Simulation summary

According to HSE, Zn3CdAl4As4O4 (space group #1) has an E_f of -1.08 eV/atom.
At the r2SCAN-L level, Ti2MoAu (space group #225) shows an E_f of -0.24 eV/atom.
According to SevenNet-l3i5 (machine-learned potential), Pd5In7 (space group #107) has an E_f of -0.46 eV/atom.
According to AM05, In3AlP3Sb (space group #160) has an E_f of -0.15 eV/atom.